## VIr in I41/amd
DFT-PBEsol results
enthalpy of formation: -0.44 eV/atom

## KRhSe2 in No. 160
RPA@r2SCAN results
enthalpy of formation: -0.84 eV/atom

## Lu3C2 in P-3m1
MS-B86bl results
enthalpy of formation: -0.39 eV/atom

## TiRh3 in Pm-3m
PET-OMat-S (machine-learned potential) results
enthalpy of formation: -0.63 eV/atom

## Zn4CdS3Se2 in I4mm
optB88-vdW results
remark: doubtful: it includes the strain energy of another functional's geometry
enthalpy of formation: -0.58 eV/atom

## GaAl3P2Bi2 in No. 160
hybrid DFT (HSE06) results
enthalpy of formation: -0.21 eV/atom

## La4Au3Ge in No. 25
DFT-PBEsol results
enthalpy of formation: -0.78 eV/atom

## V2Sn in No. 139
DFT-PBEsol results
enthalpy of formation: -0.12 eV/atom

## Hf3SiC in Pm-3m
hybrid DFT (HSE06) results
remark: doubtful: it includes the strain energy of another functional's geometry
enthalpy of formation: -0.42 eV/atom

## RhZn2In in No. 119
DFT-PBEsol results
enthalpy of formation: -0.26 eV/atom

## KBC in No. 194
DFT (r2SCAN) results
enthalpy of formation: 0.12 eV/atom

## Hf2VC in No. 194
DFT (r2SCAN) results
enthalpy of formation: -0.35 eV/atom

## InAlS2 in P-1
DFT-PBEsol results
enthalpy of formation: -0.80 eV/atom

## Y2Co4SiGeAs2 in No. 38
PET-OMat-S (machine-learned potential) results
enthalpy of formation: -0.73 eV/atom

## Lu3O4Br in No. 123
DFT-PBEsol results
enthalpy of formation: -3.20 eV/atom

## CoPdNi4 in No. 156
hybrid DFT (HSE06) results
enthalpy of formation: -0.09 eV/atom

## BeAg2SnTe3Se in No. 1
SOGGA results
enthalpy of formation: -0.16 eV/atom

## TaCu2 in No. 71
hybrid DFT (HSE06) results
enthalpy of formation: 0.19 eV/atom

## PdTeSe in No. 156
DFT-PBEsol results
enthalpy of formation: -0.36 eV/atom

## KLiAg3NBr2 in No. 160
hybrid DFT (HSE06) results
remark: doubtful: it includes the strain energy of another functional's geometry
enthalpy of formation: -0.29 eV/atom

## Ti2HfCN2 in No. 44
PET-OMAD-S (machine-learned potential) results
enthalpy of formation: -1.65 eV/atom

## CsLaSeTe in No. 160
DFT-PBEsol results
enthalpy of formation: -1.62 eV/atom

## La4GaPS2 in P2/m
rev-vdW-DF2 results
remark: doubtful: it includes the strain energy of another functional's geometry
enthalpy of formation: -1.67 eV/atom

## Rb2Mg2PSb in No. 99
DFT-PBEsol results
enthalpy of formation: -0.58 eV/atom

## Zn7S3SeTe3 in R3m
SG4 results
remark: doubtful: it includes the strain energy of another functional's geometry
enthalpy of formation: -0.50 eV/atom

## Ti3Nb3Al2C4 in P-3m1
TM results
enthalpy of formation: -0.76 eV/atom

## LaIrAl3 in I4mm
SevenNet-0 (machine-learned potential) results
remark: doubtful: it relaxed to a cell whose proportions differ from the given one's by over 8%
enthalpy of formation: -0.76 eV/atom

## A15 Nb3Au
WC results
enthalpy of formation: -0.13 eV/atom

## SbTe in No. 139
r2SCAN-L results
enthalpy of formation: 0.04 eV/atom

## Sc4SbGaN2 in No. 187
optB86b-vdW results
enthalpy of formation: -1.39 eV/atom

## In2Al2As3Sb in No. 160
DFT (r2SCAN) results
enthalpy of formation: -0.40 eV/atom

## HfZr3CN2 in No. 44
hybrid DFT (HSE06) results
remark: doubtful: it includes the strain energy of another functional's geometry
enthalpy of formation: -1.36 eV/atom